Computed values

Crystal & Space group & Case & Functional & Remark & Result \\
\hline
RuPtO$_4$ & P2$_1$/c & neutral O vacancy (next to 2 Pt and 1 Ru), supercell of 24 atoms & PBEsol+DMFT & - & largest lasting moment of a d shell in the paramagnet 0.915 μB; largest instantaneous moment of a d shell 1.798 μB \\
PtCuAl (110) & F$\bar{4}$3m & film thickness 6.1 Å & hybrid DFT (HSE06) & - & theoretical band gap 0.0 eV \\
Cd$_2$HgS$_2$Te (100) & I$\bar{4}$m2 & film thickness 8.6 Å & DFT-LDA & - & ionization energy 5.6 eV \\
FePt$_2$Ni$_8$ & - & film, in (100) orientation,, thickness: approx. 12 Å, indexing: ordered cell, substitution: Co for outermost Pt & DFT (PBEsol) & - & density of states within about 0.2 eV of the Fermi level 1.189 states/eV per atom; spin polarisation near the Fermi level -64.92 %; largest spin moment on one atom 2.778 μB \\
zirconium trisulfide & - & Cl replacing S (3-fold site) in a sheet, 4.17% Cl-doped & DFT (PBEsol) & - & theoretical gap between filled and empty levels 0.000 eV \\
Sc$_2$Zr$_2$N$_3$ (001) & C2/m & film thickness 16.3 Å & SOGGA & doubtful: it includes the strain energy of another functional's geometry & surface energy 2.2 J/m2 \\
ordered MgGeP$_{0.5}$SbAs$_{0.5}$ & C2 & - & hybrid DFT (HSE06) & - & density 4.186 g/cm³; mean distance to the nearest neighbour 2.493 Å; lattice constant a 12.97 Å; lattice constant b 6.205 Å; lattice constant c 6.024 Å; β of the conventional cell 117.2 ° \\
RhCoP (100) & P4/nmm & film thickness 8.7 Å & hybrid DFT (HSE06) & - & density of states within about 0.2 eV of the Fermi level 0.485 states/eV per atom \\